The reaction O-H* + HfCp(NMe2)3 → O-Hf(C5H5)(NMe2)2* + HNMe2 (HfCp(NMe2)3 = (cyclopentadienyl)tris(dimethylamido)hafnium) at a full inhibitor layer of 1-hexyne (bound by BuCCH + OH* → C6H9* + H2O; 5.0 per nm²) on amorphous HfO2 with 6.7 OH per nm² (1.19 nm² cell, gas at 10 Pa) was studied in transition-state theory on ωB97M-V//r2SCAN+rVV10 (remark: not checked against measurements; from a constrained structure, not a true saddle; one patch of a glass that a learned potential made; with estimated vibrations), where its Arrhenius activation energy of the reaction from the adsorbed state at 250 °C equals 7.64 eV, its log10 of the surface reaction rate constant relative to the adsorbed state, k in s⁻¹, T = 250 °C equals -65.5 and its log10 γ (γ = reaction probability per collision) at 250 °C equals -76.5.